Na6Ca(SO4)4 [C2] by r2SCAN+rVV10 -> crystal density 2.72 g/cc, E_hull (compound itself excluded from the hull) 19 meV/atom, E_coh per atom 4.55 eV per atom
PdSb18Te9 [P2/m] by r2SCAN+rVV10 -> calculated bandgap 0.00 eV
CsHf6N8 [P-3m1] by r2SCAN+rVV10 -> crystal density 9.59 g/cc, E_hull (compound itself excluded from the hull) 35 meV/atom, E_coh per atom 7.07 eV per atom, density of states at the Fermi energy 0.17 per eV per atom
Na2Ti2SbO3(PO4)3 [P-1] by r2SCAN -> atomic volume 11.7 Å3/atom
Ba5In3HfNb3O18 [C2/m], neutral vacant In site, In-rich conditions by r2SCAN -> formation energy E_f 0.44 eV
scheelite lutetium orthovanadate(001) surface by r2SCAN -> ionization potential 7.74 eV
CaHf2SnS6 [C2/m] by HSE06 -> calculated direct band gap 2.18 eV
Ni3Cu [I4/mmm] by r2SCAN -> modulus of rigidity (G) 88 GPa, modulus of elasticity in tension 232 GPa
LiInSeS(010) surface [Pmc21] by r2SCAN -> semilocal IP 6.12 eV, EA (semi-local DFT) 3.92 eV
LiAgGa2O4 [P63/mmc] by HSE06 -> calculated direct band gap 4.19 eV, calculated fundamental gap including spin–orbit effects 2.98 eV
Ru2VGe [Fm-3m] by r2SCAN -> crystal density 10.10 g/cc, E_hull (compound itself excluded from the hull) -76 meV/atom, E_coh per atom 5.71 eV per atom, density of states at the Fermi energy 0.65 per eV per atom
Cs3Ta2As4O12Cl [C2/m] by HSE06 -> calculated direct band gap 4.18 eV, calculated fundamental gap including spin–orbit effects 4.08 eV